Computed values

PBEsol run on TaPtIn (space group F-43m) (remark: doubtful) finished: low-frequency dielectric constant = 27.7
PET-OMat-S (machine-learned potential) run on Hf4FeNi (space group P4/mmm) finished: elastic constant C44 = 41.66 GPa, Poisson's ratio (Hill) = 0.341, longitudinal wave velocity of the polycrystalline aggregate = 3.790 km s⁻¹, transverse elastic wave velocity in the polycrystal = 1.864 km s⁻¹, Debye temperature from elastic constants = 238.9 K
revTPSS run on Hf2MnRu (space group Fm-3m) finished: V/N = 15.9 Å^3/atom
PBEsol run on InHI (space group Immm) finished: theoretical band-gap energy = 1.38 eV
PBEsol run on tetragonal SrCuIn3 (space group I4mm) finished: intrinsic resistivity at 300 K = 12.2 μΩ cm
mBJ run on orthorhombic SrPbO2 (space group Pmc2_1) finished: hole effective mass (harmonic mean over directions) = 0.462 m₀
HSE06 run on K4SeTe (space group P4/mmm) finished: theoretical Eg (direct) = 2.864 eV
MS0 run on tetragonal Na2AlF5 (space group P4/mmm) (remark: doubtful) finished: hole effective mass (harmonic mean over directions) = 3.181 m₀